Ba₃Mg₃CuHg₂ [#189] by PBEsol -> density 5.83 g/cm³, states at Fermi level 0.74 per eV per atom
BeNF₇ [#36] by optB86b-vdW -> density 2.33 g/cm³, energy above competing phases 23 meV/atom
NaPtH₃ [#221] by r2SCAN -> density 7.90 g/cm³, energy above competing phases 21 meV/atom, cohesive energy 3.12 eV/atom, states at Fermi level 0.11 per eV per atom
FePS [#14] by r2SCAN -> density 5.06 g/cm³, energy above competing phases 15 meV/atom, cohesive energy 4.13 eV/atom; vs expt.: density = 4.84 g/cm³ (arsenopyrite type, 298 K, X-ray density)
Sc₄CI₅ [#12] by r²SCAN+rVV10 -> density 4.98 g/cm³, energy above competing phases -18 meV/atom, cohesive energy 4.38 eV/atom, states at Fermi level 0.48 per eV per atom
BiRhSe [#198] by PBEsol -> density 10.48 g/cm³; vs expt.: density = 10.47 g/cm³ (pyrite type, 298 K, ordered, X-ray density)
K₂PdTe₂ [#71] by r²SCAN+rVV10 -> density 4.58 g/cm³, energy above competing phases -32 meV/atom, cohesive energy 3.19 eV/atom
Li₅H [#166] by r2SCAN -> density 0.61 g/cm³, energy above competing phases 37 meV/atom, cohesive energy 1.82 eV/atom, states at Fermi level 0.31 per eV per atom
V₂O₅ [#11] by r²SCAN+rVV10 -> density 3.34 g/cm³, energy above competing phases 48 meV/atom, cohesive energy 5.90 eV/atom; vs expt.: V2O5 (Pmmn): density = 3.35 g/cm³ (298 K), cohesive energy = 5.56 eV per atom
CuS [#38] by r2SCAN -> density 4.73 g/cm³, cohesive energy 3.70 eV/atom, states at Fermi level 0.281 per eV per atom; vs expt.: CuS (P63/mmc): density = 4.6 g/cm³ (288 to 298 K), cohesive energy = 668 kJ/mol (heats of formation)
Sr₂GaTaO₆ [#87] by r2SCAN -> density 7.07 g/cm³, energy above competing phases -35 meV/atom, cohesive energy 6.19 eV/atom
ordered K₀.₅Na₀.₅Bi [#14] by r²SCAN+rVV10 -> density 5.54 g/cm³, energy above competing phases 34 meV/atom, cohesive energy 2.19 eV/atom